We ran optB88-vdW on rev-vdW-DF2 geometries on an ordered monolayer of the carboxylic acid C5H10O2 (R-COOH → RCOO* + H*, R = butyl, H* on a surface anion) on adsorbate-free monoclinic ZrO₂(001) surface (remark: not checked against measurements; the surface may rebuild to a lower form; a small difference, which magnifies errors; at one density or more, includes a rearrangement of the surface) and found that its energy change per molecule added on taking the packing density from 2.48 to 3.73 per nm² (negative if energy is released) is -2.3 eV.
When an ordered monolayer of the carboxylic acid C8H8O2 (R-COOH → RCOO* + H*, R = benzyl, H* on a surface anion) on bare rutile SnO2(110) is calculated with r2SCAN+rVV10 on rev-vdW-DF2 geometries (remark: not checked against measurements; sensitive to the slab's thickness; a small difference, which magnifies errors), the energy change per molecule added on taking the packing density from 2.33 to 3.11 per nm² (negative if energy is released) is -2.1 eV.